First-principles data

compound & space group & functional & result \\
\hline
KTlBiF6 & Cmmm & DFT-HSE06 & calculated E$_{gap}$ 3.27 eV \\
Sc2Fe3Si3 & P4/nmm & DFT-r2SCAN & crystallographic density D$_{x}$ 4.88 g/cm3; energy relative to the most stable decomposition products 91 meV/atom; cohesive energy per atom 5.00 eV/atom; electronic DOS g(E$_{F}$) 0.48 per eV per atom \\